Co1 Hf1 Zn2 (Pmmn); DFT (r2SCAN); first-neighbor distance r(Zn–Zn): 2.55 Å; distance between the nearest cobalt and zinc atoms: 2.57 Å; distance between the nearest hafnium and cobalt atoms: 2.62 Å